Q: What does PBEsol on HSE06 geometries give for ruthenium substituting for aluminum in AlN (charge 0, spin 1/2, about C1 symmetry, nucleus: Ru with 4 N at 2.01 to 2.10 Å, part of the defect and with the most spin) (remark: transition-metal guests' couplings missed their lab check; the orbital term is left out, and may be large)?
A: The ¹⁰¹Ru Fermi-contact hyperfine parameter is 28.5 MHz and the ¹⁰¹Ru uniaxial hyperfine parameter (A∥ − A_iso)/2 is 29.2 MHz.